{"formula": "adsorbed CCl₄ on alpha-cristobalite SiO₂(101), 4.9 single SiOH/nm²", "case": "molecular adsorption, coverage 0.61 nm⁻²", "xc": "HSE06-D3//r²SCAN+rVV10", "remark": "the same calculation in r2SCAN+rVV10 missed its lab check", "adsorption energy (negative if bound) [eV]": -0.45}
{"formula": "InMe3 adsorbed on hydroxylated hexagonal La2O3(0001), with 10.0 OH per nm²", "case": "coverage 0.83 per nm², intact", "xc": "RPBE-D3//r²SCAN+rVV10", "remark": "not checked against measurements; one of several forms of this termination; the surface is metastable, as it has a lower form; a bond of the surface opens", "adsorption energy (negative if bound) [eV]": -1.41}